Calculated properties

formula; space group; system; theory; remark; result
AsSb3STe2Se3; Cm; titanium-for-antimony substitution (next to 2 S, 2 Se and 1 Te), 1 in 9; r2SCAN meta-GGA; -; "total spin magnetic moment of the cell 1 μ_B; largest atomic spin magnetic moment 0.747 μ_B"
CuRbTe; P4/nmm; zinc-for-copper substitution, under +1% of biaxial strain in the (001) plane, 25% Zn; mBJ; doubtful; "total spin magnetic moment of the cell 0.249 μ_B; largest atomic spin magnetic moment 0.059 μ_B"
potassium tetrachloropalladate (K2PdCl4); P4/mmm; strontium-for-potassium substitution, under +0.75% of biaxial strain in the (001) plane, 1 in 8; LAK; doubtful; total spin magnetic moment of the cell 1 μ_B
Rb2GeS3; C2/m; bromine-for-sulfur substitution (site 1 of 3), 5.56% Br; DFT (PBE); -; "total spin magnetic moment of the cell 1.001 μ_B; largest atomic spin magnetic moment 0.226 μ_B"
ordered Ga0.5Al0.5N; P3m1; neutral vacancy on the gallium sublattice, 36-atom cell; DFT (PBEsol); doubtful: the moment doesn't fit the electron count, so bands are partly filled on this k-mesh; "total spin magnetic moment of the cell 2.12 μ_B; largest atomic spin magnetic moment 0.396 μ_B"
ordered Mg0.75Zn0.25O; Pmm2; lithium-for-zinc substitution, under +0.75% of biaxial strain in the (010) plane ({0001} on the underlying hexagonal axes), 1 in 4; PBE+D3; doubtful; "total spin magnetic moment of the cell 0.481 μ_B; largest atomic spin magnetic moment 0.106 μ_B"
ordered Rb0.5K0.5AlF4; Cmmm; neutral vacancy on the aluminum sublattice, 24-atom cell; DFT (PBEsol); -; "total spin magnetic moment of the cell 1 μ_B; largest atomic spin magnetic moment 0.410 μ_B"
MnMg3Te4; P-4m2; neutral vacancy on the manganese sublattice, 32-atom cell; DFT (PBE); -; "total spin magnetic moment of the cell 2.994 μ_B; largest atomic spin magnetic moment 4.156 μ_B"
ordered LiTa0.5Nb0.5O3; R3; nickel-for-lithium substitution (site 1 of 2), 1 in 8; DFT (PBE); -; "total spin magnetic moment of the cell 1 μ_B; largest atomic spin magnetic moment 1.127 μ_B"
galena (lead(II) sulfide); -; neutral sulfur on the lead site, 32-atom cell; DFT-LDA; doubtful: the moment doesn't fit the electron count, so bands are partly filled on this k-mesh; "total spin magnetic moment of the cell 0.749 μ_B; largest atomic spin magnetic moment 0.200 μ_B"
ordered Mg0.875Zn0.125S; Cmmm; neutral vacancy on the magnesium sublattice (site 2 of 4), 32-atom cell; RPBE; doubtful: the moment doesn't fit the electron count, so bands are partly filled on this k-mesh; "total spin magnetic moment of the cell 1.344 μ_B; largest atomic spin magnetic moment 0.107 μ_B"
ordered AlP0.5As0.5; P3m1; germanium-for-aluminum substitution (site 3 of 6), 1 in 24; r2SCAN meta-GGA; doubtful: the moment doesn't fit the electron count, so bands are partly filled on this k-mesh; "total spin magnetic moment of the cell 0.556 μ_B; largest atomic spin magnetic moment 0.079 μ_B"